1. α-cristobalite SiO$_2$(101) with a single-silanol density of 4.9 nm⁻², reaction O-AlEt2* + H2 → O-AlHEt* + C2H6 (co-reactant's ligand exchange; following O-H* + AlEt3 → O-AlEt2* + C2H6; the grafted Al is bonded to one O and one OH of the surface), simulation box cross-sectional area: 1.63 nm2: transition-state theory on HSE06-D3(BJ)//r2SCAN+rVV10 with a ωB97M-V cluster correction (remark: r2SCAN+rVV10 missed its lab check on barriers) lg(r/s⁻¹) per vacant site for reaction from the gas phase at 100 °C and 1 Torr -18.7, lg(r/s⁻¹) per vacant site for reaction from the gas phase at 200 °C and 1 Torr -13.7, lg(r/s⁻¹) per vacant site for reaction from the gas phase at 300 °C and 1 Torr -10.4, lg(r/s⁻¹) per vacant site for reaction from the gas phase at 400 °C and 1 Torr -8.1
2. NH$_2$/NH-terminated a-Si$_3$N$_4$ (4.3 NH$_2$ nm⁻², 4.3 NH nm⁻²), etch step (*N)3Si(NH2) + HCl(g) → (*N)3SiCl + NH3(g) (HCl replacing NH2), scission of the 1.72 Å bond at the Si with starting Si-N bonds of 1.72, 1.75, 1.77 and 1.77 Å, in-plane cell area 1.16 nm²: transition-state theory on HSE06-D3(BJ)//r2SCAN+rVV10 (remark: r2SCAN+rVV10 missed its lab check on barriers; a higher saddle may lie on the way; its edge-sharing tetrahedra may be unusually reactive; one patch of a glass that a learned potential made; one site of one small amorphous model; the saddle covers only a later part of the step; the surface is metastable, as it has a lower form) log10 of the rate of passage through the TS in s⁻¹ per free site from the gas-phase reactant at 1 Torr and 600 °C -0.9, log10 of the rate constant in s⁻¹ for reaction from the adsorbed state at 25 °C -18.4, log10 of the rate constant in s⁻¹ for reaction from the adsorbed state at 250 °C -4.8, log10 of the rate constant in s⁻¹ for reaction from the adsorbed state at 600 °C 2.6
3. hydrogen-terminated silicon (111) with one Si-H bond per top-layer atom, etch step (*Si)SiBr3 + HBr(g) → *SiH + SiBr4(g) (HBr breaking the last Si-Si back bond; once the site has reacted with 2 HBr), simulation box with 1.15 nm² in-plane area: transition-state theory on rev-vdW-DF2//r2SCAN+rVV10 (remark: r2SCAN+rVV10 missed its lab check on barriers) log10 of the rate of passage through the TS in s⁻¹ per free site from the gas-phase reactant at 1 Torr and 25 °C -15.5, log10 of the rate of passage through the TS in s⁻¹ per free site from the gas-phase reactant at 1 Torr and 250 °C -7.4, log10 of the rate of passage through the TS in s⁻¹ per free site from the gas-phase reactant at 1 Torr and 600 °C -2.9, log10 of the rate constant in s⁻¹ for reaction from the adsorbed state at 25 °C -9.4, log10 of the rate constant in s⁻¹ for reaction from the adsorbed state at 250 °C 0.1
4. clean GaP(110) slab, etch step CHF3(g) → CHF2 (on 1 P) + F (on 1 Ga) (CHF3 breaking its C-F bond), periodic surface cell, 1.25 nm² in area: transition-state theory on rev-vdW-DF2//r2SCAN+rVV10 (remark: not checked against measurements) lg(r/s⁻¹) per free surface site at 25 °C, starting from the gas at a pressure of 1 Torr -15.5, lg(r/s⁻¹) per free surface site at 250 °C, starting from the gas at a pressure of 1 Torr -8.2, lg(r/s⁻¹) per free surface site at 600 °C, starting from the gas at a pressure of 1 Torr -4.0, log10 of the rate constant (s⁻¹) from the adsorbed state at 25 °C -8.5, log10 of the rate constant (s⁻¹) from the adsorbed state at 250 °C 0.0
5. Ge(100)-(2×1), with one H on each dimer atom, etch step (*Ge)2(*GeH)Ge• + HCl(g) → (*Ge)2(*GeH)GeCl + H(g) (the dangling bond taking Cl from HCl), 1.28 nm² cell: transition-state theory on rev-vdW-DF2//r2SCAN+rVV10 (remark: r2SCAN+rVV10 missed its lab check on barriers; semilocal DFT tends to lower or remove radicals' barriers) log10 of the rate of passage through the TS in s⁻¹ per free site from the gas-phase reactant at 1 Torr and 25 °C -9.0, log10 of the rate of passage through the TS in s⁻¹ per free site from the gas-phase reactant at 1 Torr and 250 °C -3.3, log10 of the rate of passage through the TS in s⁻¹ per free site from the gas-phase reactant at 1 Torr and 600 °C 0.0, log10 of the rate constant in s⁻¹ for reaction from the adsorbed state at 25 °C -3.7, log10 of the rate constant in s⁻¹ for reaction from the adsorbed state at 250 °C 3.6
6. bare α-Al2O3(0001), etch step Br2(g) → Br (on 1 Al) + Br (on 1 O), with the surface's O-Al formed (Br2 breaking its Br-Br bond), 1.37 nm² cell: transition-state theory on r2SCAN+rVV10 (remark: not checked against measurements) log10 of the rate of passage through the TS in s⁻¹ per free site from the gas-phase reactant at 1 Torr and 600 °C 3.7, log10 of the rate constant in s⁻¹ for reaction from the adsorbed state at 25 °C 5.3, log10 of the rate constant in s⁻¹ for reaction from the adsorbed state at 250 °C 8.4, log10 of the rate constant in s⁻¹ for reaction from the adsorbed state at 600 °C 10.0
7. alpha-AlF$_3$ (01$\bar{1}$2) slab with one surplus AlF$_3$ formula unit on the surface, ligand transfer F* + CCl4 → Cl* + CFCl3, which hands Cl to the added Al atom (originally bonded to 5 F), periodic surface cell, 1.92 nm² in area: transition-state theory on ωB97M-V//r2SCAN+rVV10 (remark: r2SCAN+rVV10 missed its lab check on barriers; a higher saddle may lie on the way; the barrier may be largely the molecule's release from another site) lg(r/s⁻¹) per free surface site at 150 °C, starting from the gas at a pressure of 1 Torr -8.4, lg(r/s⁻¹) per free surface site at 250 °C, starting from the gas at a pressure of 1 Torr -6.4, lg(r/s⁻¹) per free surface site at 350 °C, starting from the gas at a pressure of 1 Torr -4.9, log10 of the rate constant (s⁻¹) from the adsorbed state at 150 °C -4.4, log10 of the rate constant (s⁻¹) from the adsorbed state at 250 °C -1.0, log10 of the rate constant (s⁻¹) from the adsorbed state at 350 °C 1.3
8. β2 phase of the otherwise clean InAs(001)-(2×4) surface, reaction H2(g) + CH3* → H* + CH4(g) (exchange with a surface group; the molecule's H atom bonds to the surface group's C atom, and the rest of the molecule stays on the surface) at a surface In atom at the trench's edge, next to an H-covered As atom, in-plane cell area 2.96 nm²: transition-state theory on r2SCAN+rVV10 (remark: not checked against measurements) log rate (base 10, s⁻¹ per free site) with the gas at 1 Torr as the initial state, at 400 °C -6.5, log rate (base 10, s⁻¹ per free site) with the gas at 1 Torr as the initial state, at 550 °C -4.8, log rate (base 10, s⁻¹ per free site) with the gas at 1 Torr as the initial state, at 700 °C -3.6
9. clean TiC(100) slab, etch step CCl4(g) → CCl3 (on 2 Ti) + Cl (on 1 Ti), where the CCl3 is held only through its Cl, with no bond from its C to the surface (CCl4 breaking its C-Cl bond), periodic surface cell, 1.21 nm² in area: transition-state theory on rev-vdW-DF2//r2SCAN+rVV10 (remark: not checked against measurements) lg(r/s⁻¹) per free surface site at 250 °C, starting from the gas at a pressure of 1 Torr 4.3, lg(r/s⁻¹) per free surface site at 600 °C, starting from the gas at a pressure of 1 Torr 3.7, log10 of the rate constant (s⁻¹) from the adsorbed state at 25 °C 7.3, log10 of the rate constant (s⁻¹) from the adsorbed state at 250 °C 9.9, log10 of the rate constant (s⁻¹) from the adsorbed state at 600 °C 11.3
10. GaF3(01-12) at its fivefold site, ligand transfer F* + BCl3 → Cl* + BFCl2, which hands Cl to a top Ga atom (originally bonded to 5 F; already with 2 Cl in place of as many F), 2.01 nm² cell: transition-state theory on rev-vdW-DF2//r2SCAN+rVV10 (remark: r2SCAN+rVV10 missed its lab check on barriers; a higher saddle may lie on the way; other bonds change too; the saddle covers only a later part of the step) lg(r/s⁻¹) per free surface site at 150 °C, starting from the gas at a pressure of 1 Torr -8.7, lg(r/s⁻¹) per free surface site at 250 °C, starting from the gas at a pressure of 1 Torr -6.9, lg(r/s⁻¹) per free surface site at 350 °C, starting from the gas at a pressure of 1 Torr -5.6, log10 of the rate constant (s⁻¹) from the adsorbed state at 150 °C -6.9, log10 of the rate constant (s⁻¹) from the adsorbed state at 250 °C -3.0, log10 of the rate constant (s⁻¹) from the adsorbed state at 350 °C -0.4
11. bixbyite-structure In$_2$O$_3$(111) surface hydroxylated with 3.4 bridge-bonded OH per nm², reaction O-SnBr3* + H2O → O-SnBr2(OH)* + HBr (co-reactant's ligand exchange; following O-H* + SnBr4 → O-SnBr3* + HBr; the grafted Sn is bonded to one O and one OH of the surface), slab model with a 1.78 nm² lateral cell: transition-state theory on r2SCAN+rVV10 (remark: this method missed its lab check on barriers; a higher saddle may lie on the way; a lower path may exist; the barrier may be largely the molecule's release from another site; the products lie above the transition state) log rate (base 10, s⁻¹ per free site) with the gas at 1 Torr as the initial state, at 300 °C -0.3, log rate (base 10, s⁻¹ per free site) with the gas at 1 Torr as the initial state, at 400 °C 0.2, log10 of the rate constant in s⁻¹ from the adsorbed state at 100 °C -5.3, log10 of the rate constant in s⁻¹ from the adsorbed state at 200 °C -1.3, log10 of the rate constant in s⁻¹ from the adsorbed state at 300 °C 1.4, log10 of the rate constant in s⁻¹ from the adsorbed state at 400 °C 3.3
12. Si0.5Ge0.5(100)-(2×1), with one Cl on each dimer atom, etch step (*Si)SiCl3 + Cl(g) → *Si• + SiCl4(g) (Cl• breaking the last Si-Si back bond; once the site has reacted with 2 Cl2), at a site where one Si atom starts bonded to Cl at 2.05, Cl at 2.06, Cl at 2.06, Si at 2.46 Å, 1.22 nm² cell: transition-state theory on RPBE//r2SCAN+rVV10 (remark: r2SCAN+rVV10 missed its lab check on barriers; includes the strain of a crowded layer; one random arrangement of the alloy; semilocal DFT tends to lower or remove radicals' barriers; without the halogen atom's spin-orbit coupling) lg(r/s⁻¹) per free surface site at 25 °C, starting from the gas at a pressure of 1 Torr -1.2, lg(r/s⁻¹) per free surface site at 250 °C, starting from the gas at a pressure of 1 Torr 1.1, lg(r/s⁻¹) per free surface site at 600 °C, starting from the gas at a pressure of 1 Torr 2.4